DFT results

trifluoroacetylacetone (enol) adsorbed on TiN(111), with a full layer of NH in the places of the next N (coverage 1.08 per nm², intact) was studied in vdW-DF2 (remark: not checked against measurements; an idealized termination), where its adsorption energy (negative if bound) equals -0.67 eV.
H2O adsorbed on amorphous SiO2 with 4.1 F per nm² (coverage 0.69 per nm², intact) was studied in r2SCAN+rVV10 (remark: not checked against measurements; one small patch, and a learned potential made the glass; the surface is metastable, as it has a lower form), where its adsorption energy (negative if bound) equals -0.38 eV.
Within r2SCAN+rVV10//rev-vdW-DF2, RuF5* on Ru(0001) (remark: the same calculation in rev-vdW-DF2 missed its lab check) is found to have an adsorption energy (negative if bound) of -4.91 eV and a formation energy (against Ru(s), HF(g) and H2(g)) of -0.87 eV.
Within rev-vdW-DF2//r2SCAN+rVV10, PH3 on the 2×1 reconstructed Si(100) surface terminated by one Cl per dimer atom (coverage 0.85 per nm², intact) (remark: not checked against measurements) is found to have an adsorption energy (negative if bound) of -0.14 eV.